Simulation summary

* TiSi2 [Cmcm, no. 63], Hf incorporated on the Si sublattice, the lowest of the inequivalent sites, rich limits set by the pure elements or spontaneous vacancies, ignoring other compounds: DFT-r2SCAN (remark: not checked against measurements) solution energy (Ti-rich, Hf from bulk Hf) 0.26 eV, solution energy (Si-rich, Hf from bulk Hf) 0.96 eV